Task: estimate the DFT-HSE06 result for Nb on Zn's site in Zn4SeS3 in P-43m (an ordered alloy).
Answer: distance from the Nb atom to its nearest neighbour, S (charge 0) 2.41 Å and displacement of the Nb atom from the lattice site (charge 0) 0.35 Å